Relaxed structures from a DFT study of an As vacancy near the interface of Al2O3 on In-terminated InAs(001)

They can include metastable forms and reference structures, such as a clean host or a free molecule. Learned potentials proposed many of the starting structures, and made any amorphous part.

A periodic cell (Al62As39H2In48O104, charge +1), relaxed in r2SCAN:
255
Lattice="12.2171 0 0 0 12.2171 0 -0.1269 -0.2775 28.9809" pbc="T T T"
In 3.301 5.447 0.026
In 2.7 0.187 0.325
In 6.329 8.754 0.52
In 11.952 9.03 0.502
In 6.174 2.998 0.616
In 8.96 6.139 0.562
In 9.259 11.834 0.628
As 1.385 4.205 1.442
As 4.45 7.337 1.639
As 1.461 10.595 1.778
As 10.747 1.352 1.901
As 4.406 1.511 1.866
As 7.426 10.621 1.988
As 7.555 4.594 2.125
As 10.63 7.433 2.09
In 0.089 5.826 3.236
In 3.016 8.993 3.197
In 2.86 3.039 3.336
In 5.922 -0.032 3.425
In 9.182 2.965 3.366
In 9.064 9.075 3.427
In 5.913 6.07 3.484
In 0.052 12.099 3.452
As 1.504 7.483 4.782
As 4.465 10.528 4.849
As 7.585 1.448 4.857
As 4.406 4.488 4.939
As 10.716 4.466 4.895
As 10.635 10.616 4.912
As 1.496 1.463 4.973
As 7.504 7.587 4.951
In 9.112 6.028 6.349
In 12.181 9.021 6.332
In 6.047 2.975 6.369
In 3.046 12.108 6.413
In 9.095 12.152 6.427
In 12.135 2.945 6.489
In 2.954 6.064 6.462
In 6.005 9.109 6.472
As 4.604 1.409 7.94
As 7.529 4.549 7.891
As 10.587 7.593 7.895
As 1.53 10.532 7.879
As 10.57 1.462 8.006
As 1.431 4.528 7.976
As 4.497 7.567 8.009
As 7.542 10.648 7.974
In -0.009 12.068 9.329
In 3.046 2.978 9.369
In 12.082 6.08 9.433
In 8.998 3.059 9.471
In 6.029 6.028 9.506
In 9.049 9.096 9.47
In 6.113 -0.042 9.583
In 3.038 9.126 9.552
As 1.476 1.476 10.821
As 10.648 10.65 10.906
As 4.497 4.447 11.02
As 10.534 4.617 10.976
As 1.404 7.584 10.961
As 7.633 1.499 11.14
As 7.519 7.572 11.059
As 4.579 10.65 11.142
In 9.936 0.612 12.225
In 11.853 2.734 12.285
In 2.894 0.006 12.435
In 2.805 5.922 12.421
In 12.074 9.09 12.462
In 6.024 2.996 12.633
In 9.026 6.049 12.608
In 6.029 9.027 12.704
As 1.171 4.374 13.891
H 7.264 9.711 13.919
As 1.308 10.76 13.946
As 4.262 7.483 13.974
As 4.282 1.495 14.136
As 10.523 7.676 14.081
As 7.42 4.564 14.269
As 9.688 0.139 14.754
In 9.214 9.781 15.155
In 8.475 2.407 15.348
In 2.838 9.271 15.403
In 2.962 3.341 15.496
In -0.027 6.028 15.529
In 5.608 6.06 15.787
In 11.965 11.723 15.85
In 5.248 -0.031 16.033
O 6.876 1.29 16.127
O 4.679 10.129 16.103
O 11.193 9.807 16.306
O 3.95 4.875 16.535
O 6.71 7.848 16.485
O 10.989 5.224 16.894
O 1.545 6.726 16.894
Al 5.291 8.771 17.096
O 8.33 9.914 17.179
O 1.228 0.01 17.265
O 2.343 2.552 17.345
O 4.274 7.36 17.269
O 8.863 2.582 17.376
O 1.847 9.536 17.45
O 9.651 7.758 17.527
O 11.44 1.653 17.74
Al 3.118 6.04 17.664
Al 7.941 8.22 17.662
O 8.131 5.292 17.783
Al 9.742 5.978 17.753
Al 10.776 9.14 17.839
Al 7.157 1.327 17.875
Al 0.914 1.614 17.969
O 5.828 0.145 18.119
Al 1.337 8.003 18.091
Al 1.844 11.045 18.406
O 8.577 0.441 18.501
Al 8.204 3.741 18.532
Al 8.701 10.953 18.547
O 5.763 9.609 18.55
Al 9.957 1.707 18.672
O 6.701 2.801 18.771
O 10.444 10.624 18.786
O 12.008 8.38 18.89
Al 2.921 3.073 18.961
O 2.594 4.808 18.982
O 3.401 11.36 18.951
Al 5.065 11.146 19.091
O 2.481 7.311 19.23
O 7.455 7.679 19.254
O 5.457 5.122 19.457
O 9.993 5.909 19.492
O 1.586 2.061 19.616
O 9.227 3.023 19.808
Al 6.333 6.484 19.935
O 8.062 10.125 19.912
O 0.777 11.456 19.882
O 4.216 2.6 20.089
Al 5.761 3.538 20.075
Al 6.553 9.122 20.215
Al 11.193 11.472 20.16
O 10.603 0.896 20.271
O 0.238 6.13 20.305
O 11.563 3.347 20.417
O 5.252 7.821 20.39
Al 11.129 4.988 20.468
Al 1.935 5.617 20.451
Al 3.541 7.883 20.523
Al 11.634 7.761 20.56
O 5.541 10.692 20.796
Al 9.095 6.55 20.921
O 9.887 8.117 20.963
Al 0.82 2.75 21.063
O 7.464 6.059 21.25
O 2.958 9.383 21.229
Al 10.102 2.361 21.335
Al 1.553 -0.113 21.413
Al 8.927 9.697 21.435
O 3.069 6.492 21.492
O 10.605 10.496 21.522
O 3.31 0.03 21.617
O 5.927 1.053 21.647
Al 4.223 1.602 21.644
O 6.691 3.572 21.578
O 1.706 4.181 21.595
O 10.159 5.45 21.862
O 0.301 8.23 21.946
O 7.362 8.776 21.936
Al 4.08 10.581 21.981
O 0.844 1.341 22.106
O 8.774 1.659 22.321
O 8.274 11.155 22.309
Al 6.598 11.727 22.276
Al 1.646 9.29 22.499
O 0.846 10.891 22.463
Al 7.077 2.159 22.596
Al 7.073 5.126 22.73
O 3.83 2.675 22.925
O 11.027 2.926 22.874
O 5.262 5.155 22.979
Al 4.016 6.403 22.963
Al 11.422 10.734 23.101
O 4.818 7.914 23.15
O 5.372 10.912 23.199
Al 8.988 0.181 23.432
Al 1.506 4.548 23.375
O 0.137 5.585 23.428
Al 6.53 8.138 23.392
O 10.855 0.187 23.491
O 8.472 4.324 23.505
Al 12.088 1.656 23.648
Al 10.473 4.937 23.592
O 3.029 10.367 23.6
O 7.168 0.569 23.778
Al 0.023 7.404 23.808
O 1.799 8.196 23.832
Al 4.785 3.713 23.91
O 2.844 5.553 24.045
O 7.222 6.597 23.967
O 6.344 2.838 24.165
O 11.502 9.335 24.164
O 1.079 3.103 24.273
O 10.469 6.711 24.28
Al 4.265 11.3 24.47
O 8.938 11.314 24.929
O 6.577 9.057 24.971
O 4.49 0.684 25.053
Al 8.357 3.611 25.112
Al 2.676 9.149 25.067
O 0.644 0.869 25.228
Al 6.499 1.274 25.329
O 10.103 4.103 25.306
O 4.513 4.495 25.541
Al 7.495 10.448 25.533
Al 3.425 5.931 25.731
O 0.382 7.505 25.682
Al 7.323 6.384 25.764
O 3.576 7.734 25.77
O 4.214 10.14 25.797
O 8.189 1.992 25.881
Al 1.325 2.429 25.881
Al 11.993 9.253 25.895
Al 10.449 6.887 26.016
O 1.443 10.126 25.997
O 7.276 4.606 26.149
Al 5.21 8.417 26.185
O 6.454 11.721 26.207
O 11.393 10.905 26.394
Al 0.693 11.756 26.413
O 5.832 6.83 26.53
O 8.748 7.097 26.48
Al 9.712 11.17 26.539
Al 4.117 1.382 26.638
O 5.661 2.235 26.703
O 2.777 2.368 26.746
Al 5.682 4.032 26.769
Al 10.918 4.017 26.851
O 10.736 8.423 26.923
O 8.439 9.959 26.926
O 0.194 3.11 27.015
O 11.408 5.699 27.043
O 2.304 5.637 27.063
Al 5.129 10.963 27.126
Al 0.765 6.584 27.165
Al 8.731 1.787 27.598
O 9.52 0.214 27.693
O 5.535 9.38 27.724
O 4.069 -0.036 27.753
Al 9.115 8.568 27.758
O 10.064 2.897 27.92
O 0.969 0.344 27.986
H 9.143 5.045 28.084
O 5.033 4.258 28.395
O 0.96 7.578 28.536
O 7.553 1.601 28.838
In 11.95 2.039 28.806
O 8.031 7.737 28.928
O 10.033 9.747 28.957

A periodic cell (Al62As39H2In48O104, charge +2, net moment 1 μB), relaxed in r2SCAN:
255
Lattice="12.2171 0 0 0 12.2171 0 -0.1269 -0.2775 28.9809" pbc="T T T"
In 3.297 5.462 0.018
O 10.154 10.048 0.009
In 2.706 0.211 0.329
In 6.316 8.754 0.529
In 11.95 9.036 0.501
In 6.175 3.026 0.614
In 8.95 6.144 0.572
In 9.241 11.858 0.641
As 1.373 4.217 1.43
As 4.431 7.344 1.648
As 1.453 10.611 1.771
As 10.731 1.381 1.899
As 4.407 1.533 1.867
As 7.407 10.634 1.993
As 7.535 4.611 2.148
As 10.62 7.446 2.093
In 0.074 5.833 3.228
In 2.989 9.001 3.199
In 2.84 3.046 3.327
In 5.9 -0.025 3.429
In 9.156 2.972 3.376
In 9.044 9.084 3.42
In 0.025 12.105 3.44
In 5.882 6.074 3.499
As 1.481 7.485 4.793
As 7.548 1.459 4.874
As 10.697 4.478 4.893
As 4.438 10.537 4.854
As 10.615 10.616 4.918
As 1.469 1.471 4.965
As 4.368 4.493 4.953
As 7.48 7.6 4.952
In 9.084 6.031 6.336
In 12.149 9.011 6.342
In 6 2.978 6.385
In 3.007 12.111 6.405
In 9.059 12.147 6.418
In 12.117 2.96 6.476
In 2.926 6.072 6.48
In 5.971 9.11 6.471
As 7.492 4.568 7.888
As 10.558 7.566 7.919
As 1.502 10.529 7.883
As 4.533 1.419 7.964
As 10.54 1.474 7.983
As 1.392 4.535 8.001
As 4.471 7.573 8.027
As 7.507 10.649 7.978
In 12.164 12.077 9.291
In 2.989 2.995 9.412
In 8.97 3.067 9.43
In 6 6.033 9.523
In 12.055 6.068 9.483
In 8.988 9.061 9.457
In 6.04 -0.063 9.566
In 3.005 9.128 9.566
As 1.421 1.426 10.859
As 10.641 10.605 10.853
As 4.469 4.452 11.043
As 10.448 4.598 11.03
As 1.373 7.594 10.995
As 7.543 1.551 11.087
As 7.483 7.571 11.088
As 4.538 10.649 11.164
In 9.715 0.469 12.101
In 11.93 2.834 12.296
In 2.822 5.966 12.45
In 2.864 -0.02 12.497
In 12.081 9.138 12.501
In 5.991 3.03 12.685
In 8.986 6.091 12.683
In 6.003 9.046 12.735
As 1.211 4.392 13.934
H 7.239 9.789 13.898
As 4.256 7.503 14.027
As 1.218 10.848 14.018
As 10.518 7.736 14.1
As 4.267 1.503 14.171
As 7.386 4.588 14.317
As 9.739 0.285 14.668
In 9.252 9.885 15.159
In 8.462 2.46 15.417
In 2.801 9.325 15.372
In -0.027 6.05 15.53
In 2.958 3.326 15.586
In 5.607 6.059 15.862
In 5.251 -0.031 16.047
In 11.92 11.89 16.018
O 4.648 10.142 16.13
O 6.891 1.309 16.217
O 11.165 9.925 16.327
O 6.718 7.89 16.468
O 3.95 4.86 16.582
O 10.852 5.268 16.761
O 1.531 6.658 16.926
Al 5.276 8.765 17.09
O 1.408 -0.004 17.246
O 8.311 10.011 17.151
O 4.322 7.312 17.299
O 2.313 2.572 17.431
O 9.086 2.694 17.374
O 1.811 9.482 17.386
O 9.617 7.817 17.512
O 11.499 1.347 17.658
Al 3.125 6.019 17.733
Al 9.66 6.02 17.696
Al 7.911 8.324 17.664
O 8.065 5.284 17.793
Al 10.786 9.154 17.833
Al 7.08 1.274 17.963
Al 0.978 1.53 18.055
Al 1.33 7.963 18.088
O 5.759 0.128 18.167
Al 1.875 10.964 18.371
O 8.584 0.483 18.488
Al 8.269 3.736 18.541
O 5.831 9.581 18.534
Al 10.033 1.711 18.619
Al 8.714 10.986 18.557
O 6.77 2.792 18.796
O 10.442 10.625 18.787
O 12.01 8.389 18.889
O 3.406 11.151 19.018
Al 2.872 3.042 19.076
O 2.601 4.785 19.053
Al 5.074 11.071 19.121
O 2.524 7.319 19.189
O 7.488 7.676 19.247
O 9.976 5.884 19.422
O 5.464 5.103 19.454
O 1.619 1.91 19.712
O 9.273 2.988 19.839
O 0.795 11.399 19.821
O 11.789 3.438 19.9
Al 6.358 6.465 19.895
O 8.086 10.12 19.909
O 4.248 2.577 20.11
Al 5.78 3.531 20.081
Al 11.237 11.429 20.145
O 10.643 0.865 20.219
Al 6.585 9.088 20.229
Al 11.159 4.952 20.337
O 0.238 6.167 20.298
O 5.272 7.792 20.378
Al 1.884 5.539 20.507
Al 3.556 7.837 20.512
Al 11.652 7.77 20.576
O 5.585 10.636 20.811
Al 9.119 6.523 20.863
O 9.9 8.097 20.957
Al 0.606 2.696 21.11
O 7.486 6.053 21.225
Al 1.649 -0.152 21.317
Al 10.019 2.211 21.283
O 2.988 9.325 21.254
Al 8.949 9.684 21.438
O 3.043 6.46 21.486
O 10.63 10.479 21.512
O 3.402 -0.041 21.589
O 5.971 1.019 21.631
Al 4.247 1.56 21.647
O 6.722 3.556 21.583
O 1.599 4.138 21.634
O 10.215 5.42 21.793
O 0.3 8.228 21.982
O 7.38 8.776 21.951
Al 4.119 10.513 21.994
O 1.039 1.256 22.115
O 8.312 11.163 22.31
Al 6.618 11.691 22.285
O 8.801 1.682 22.427
O 11.336 2.716 22.371
O 0.886 10.868 22.391
Al 1.679 9.275 22.51
Al 7.065 2.132 22.602
Al 7.068 5.148 22.71
O 3.913 2.623 22.95
O 5.256 5.151 22.951
Al 3.993 6.387 22.957
O 4.809 7.901 23.132
Al 11.478 10.732 23.073
O 5.401 10.87 23.215
Al 1.414 4.548 23.384
Al 6.519 8.145 23.402
Al 9.002 0.156 23.481
O 10.89 0.176 23.483
O 8.517 4.437 23.482
O 0.062 5.618 23.499
Al 0.004 1.544 23.561
Al 10.366 5.181 23.599
O 3.045 10.352 23.611
O 7.163 0.549 23.789
Al 0.026 7.467 23.814
Al 4.822 3.715 23.908
O 1.807 8.193 23.862
O 2.801 5.525 24.033
O 7.199 6.605 23.98
O 6.429 2.882 24.165
O 0.984 3.076 24.247
O 11.547 9.372 24.18
O 10.405 6.863 24.274
Al 4.283 11.295 24.469
O 4.534 0.678 25.049
O 6.581 9.056 24.99
O 8.953 11.306 24.959
Al 8.343 3.615 25.053
Al 2.702 9.148 25.084
O 0.732 0.812 25.191
O 10.139 4.087 25.192
Al 6.52 1.264 25.344
O 4.546 4.537 25.521
Al 7.501 10.444 25.564
Al 3.39 5.915 25.709
O 0.336 7.511 25.694
Al 1.323 2.403 25.845
Al 7.344 6.404 25.782
O 3.605 7.715 25.769
O 4.222 10.144 25.808
O 8.213 1.995 25.855
Al 12.008 9.28 25.921
Al 10.47 6.953 26.031
O 1.465 10.11 26.033
O 7.308 4.619 26.136
Al 5.227 8.41 26.219
O 6.472 11.727 26.235
O 11.414 10.931 26.418
Al 0.732 11.752 26.425
O 8.77 7.119 26.503
Al 4.129 1.405 26.614
O 5.885 6.851 26.6
Al 9.729 11.17 26.574
O 5.673 2.264 26.679
O 2.801 2.412 26.665
Al 10.934 4.004 26.759
Al 5.702 4.065 26.763
O 0.198 3.091 26.975
O 2.283 5.63 27.049
O 11.386 5.691 27.004
O 10.747 8.466 26.965
O 8.443 9.969 26.957
Al 5.126 10.98 27.136
Al 0.746 6.569 27.166
Al 8.736 1.808 27.579
O 4.065 -0.005 27.741
O 9.52 0.232 27.705
O 5.525 9.399 27.745
Al 9.114 8.583 27.796
O 10.067 2.927 27.861
O 0.99 0.38 27.98
H 9.098 5.035 28.101
O 5.03 4.272 28.384
O 0.938 7.545 28.549
O 7.556 1.644 28.821
In 11.934 2.066 28.787
O 8.03 7.753 28.96

A periodic cell (Al62As39H2In48O104, charge +3), relaxed in r2SCAN:
255
Lattice="12.2171 0 0 0 12.2171 0 -0.1269 -0.2775 28.9809" pbc="T T T"
In 3.296 5.418 0.009
O 8.167 7.999 0.003
In 2.668 0.193 0.32
In 11.872 9.181 0.434
In 6.302 8.726 0.503
In 6.194 2.949 0.571
In 8.968 6.114 0.599
In 9.082 11.969 0.616
As 1.359 4.207 1.424
As 4.422 7.321 1.646
As 1.429 10.613 1.786
As 10.714 1.373 1.882
As 4.406 1.502 1.851
As 10.638 7.51 2.041
As 7.4 10.589 2.006
As 7.527 4.561 2.124
In 0.089 5.883 3.196
In 2.989 8.99 3.196
In 2.86 3.046 3.311
In 9.176 2.97 3.38
In 9.054 9.067 3.446
In 0.003 12.113 3.442
In 5.897 12.171 3.433
In 5.887 6.042 3.481
As 1.494 7.489 4.817
As 7.556 1.449 4.876
As 1.478 1.471 4.948
As 10.718 4.504 4.869
As 4.427 10.527 4.869
As 10.625 10.604 4.94
As 4.388 4.476 4.966
As 7.489 7.561 4.955
In 6.029 2.971 6.406
In 12.158 2.991 6.448
In 9.1 6.003 6.354
In 12.171 9.016 6.376
In 2.986 12.108 6.413
In 9.053 12.127 6.418
In 2.954 6.067 6.489
In 5.979 9.086 6.461
As 10.573 1.48 7.941
As 7.536 4.536 7.945
As 10.592 7.53 7.937
As 1.499 10.548 7.948
As 4.528 1.414 7.967
As 1.429 4.525 8.025
As 4.498 7.561 8.049
As 7.521 10.616 7.982
In 12.134 12.117 9.323
In 9.051 3.012 9.449
In 8.993 9.002 9.447
In 3.034 3.002 9.45
In 12.101 6.058 9.515
In 6.011 12.11 9.535
In 6.03 6.019 9.556
In 3.034 9.123 9.59
As 10.651 10.543 10.848
As 1.461 1.405 10.92
As 1.44 7.575 11.042
As 7.508 1.523 11.05
As 4.509 4.462 11.109
As 10.492 4.563 11.096
As 7.518 7.552 11.128
As 4.585 10.618 11.204
In 9.356 0.106 12.16
In 0.172 3.223 12.224
In 12.145 9.138 12.514
In 2.953 -0.029 12.555
In 3.019 6.117 12.561
In 6.087 3.047 12.719
In 9.032 6.104 12.746
In 6.043 9.008 12.819
H 7.352 9.841 13.91
As 1.278 10.842 14.033
As 1.427 4.531 14.082
As 10.533 7.82 14.111
As 4.432 1.467 14.198
As 7.494 4.563 14.35
As 4.479 7.445 14.282
As 9.869 0.424 14.663
In 9.256 9.981 15.211
In 2.904 9.343 15.355
In -0.029 6.145 15.532
In 8.661 2.58 15.633
In 3.209 3.321 15.618
In 12.005 11.873 16.047
In 5.461 -0.002 16.115
O 4.733 10.181 16.193
O 11.172 9.94 16.343
O 7.024 1.461 16.369
In 6.044 5.885 16.355
O 6.817 7.932 16.596
O 4.143 4.852 16.664
O 10.71 5.53 16.697
O 1.597 6.633 16.898
Al 5.296 8.727 17.085
O 8.305 10.242 17.137
O 1.56 -0.058 17.214
O 2.509 2.529 17.421
O 1.848 9.44 17.364
O 7.836 5.311 17.526
O 4.399 7.289 17.498
O 11.677 1.35 17.631
O 9.403 2.981 17.559
Al 9.42 6.192 17.562
Al 3.179 5.991 17.728
O 9.481 7.979 17.665
Al 7.793 8.649 17.908
Al 10.779 9.197 17.865
Al 1.17 1.484 17.995
Al 1.316 7.937 18.048
Al 7.178 1.361 18.119
O 5.877 0.158 18.25
Al 1.972 10.907 18.36
O 6.027 9.541 18.505
O 8.685 0.643 18.622
Al 8.789 11.156 18.577
Al 8.424 3.962 18.677
Al 10.459 2.069 18.758
O 11.997 8.357 18.849
O 10.495 10.701 18.775
O 6.95 2.925 18.887
O 2.587 4.78 19.019
O 3.529 10.998 18.97
Al 2.948 3.061 19.082
Al 5.193 11.03 19.102
O 9.541 5.563 19.269
O 2.378 7.265 19.255
O 5.441 5.1 19.448
O 7.498 7.596 19.38
O 11.762 3.329 19.619
O 1.689 1.912 19.675
O 8.144 10.057 19.816
O 0.87 11.396 19.785
Al 6.232 6.486 19.982
O 4.323 2.562 20.092
O 9.388 3.154 20.079
Al 5.828 3.55 20.112
Al 11.308 11.456 20.135
Al 10.87 4.731 20.245
O -0.007 6.005 20.153
O 10.766 0.918 20.274
Al 6.588 9.064 20.317
Al 1.746 5.57 20.406
O 5.191 7.847 20.363
Al 11.615 7.667 20.517
Al 3.47 7.814 20.522
Al 8.938 6.553 20.745
O 9.878 8.049 20.826
O 5.625 10.601 20.805
Al 0.559 2.659 20.983
O 2.945 9.324 21.228
Al 1.664 -0.161 21.309
O 7.355 6.041 21.287
Al 9.956 2.101 21.404
Al 8.986 9.67 21.397
O 3.414 -0.062 21.542
O 1.484 4.134 21.522
O 2.962 6.411 21.468
O 10.644 10.47 21.464
Al 4.259 1.539 21.626
O 6.697 3.529 21.642
O 5.978 0.982 21.664
O 10.074 5.461 21.691
O 0.307 8.145 21.89
O 7.404 8.755 21.962
Al 4.105 10.485 21.967
O 1.005 1.254 22.051
O 11.328 2.763 22.285
O 8.329 11.135 22.301
Al 6.629 11.658 22.324
O 0.866 10.861 22.352
O 8.759 1.627 22.545
Al 1.63 9.252 22.468
Al 7.03 2.099 22.654
Al 7.003 5.114 22.757
O 3.841 2.595 22.909
Al 3.923 6.354 22.942
O 5.185 5.112 22.964
Al 11.46 10.749 23.041
O 4.789 7.857 23.066
O 5.378 10.829 23.195
Al 1.336 4.531 23.29
O -0.017 5.605 23.406
Al 6.489 8.116 23.411
O 10.873 0.188 23.453
Al 0.009 1.556 23.52
O 8.471 4.4 23.49
Al 10.29 5.196 23.506
Al 8.983 0.071 23.593
O 3.025 10.332 23.574
Al -0.019 7.446 23.742
O 7.14 0.449 23.848
O 1.777 8.161 23.813
Al 4.74 3.668 23.902
O 2.723 5.478 24.008
O 7.135 6.567 24.008
O 11.553 9.347 24.078
O 6.328 2.805 24.181
O 0.937 3.076 24.201
O 10.338 6.865 24.194
Al 4.26 11.266 24.451
O 4.492 0.651 25.036
O 6.534 9.04 24.979
Al 2.686 9.119 25.031
O 8.985 11.189 25.042
O 0.739 0.812 25.143
Al 8.355 3.604 25.079
O 10.122 4.103 25.175
Al 6.471 1.225 25.361
O 4.488 4.512 25.52
O 0.255 7.49 25.628
Al 7.468 10.437 25.572
Al 3.313 5.878 25.684
O 3.59 7.67 25.701
O 8.176 1.973 25.834
Al 1.297 2.409 25.805
Al 7.286 6.355 25.798
Al 11.986 9.282 25.83
O 4.191 10.109 25.784
Al 10.438 6.945 25.946
O 1.453 10.091 25.954
O 7.257 4.572 26.132
Al 5.19 8.386 26.218
O 6.417 11.708 26.251
O 11.422 10.923 26.351
Al 0.725 11.739 26.371
O 8.74 7.019 26.498
Al 4.078 1.374 26.602
O 2.78 2.424 26.617
O 5.635 2.217 26.714
Al 10.916 4.014 26.743
O 5.87 6.848 26.651
Al 5.65 4.02 26.752
O 10.595 8.541 26.76
Al 9.755 10.897 26.81
O 0.183 3.1 26.949
O 11.345 5.712 26.988
O 8.24 9.882 27.017
O 2.233 5.66 27.061
Al 0.696 6.605 27.134
Al 5.069 10.947 27.13
Al 8.742 1.735 27.525
O 4 -0.036 27.722
O 9.514 0.174 27.669
Al 9.006 8.477 27.7
O 10.045 2.889 27.806
O 5.422 9.366 27.763
O 0.974 0.365 27.938
H 9.139 4.99 28.14
O 5.017 4.229 28.386
O 0.823 7.727 28.405
In 11.898 2.021 28.731
O 10.015 9.934 28.712
O 7.596 1.521 28.823
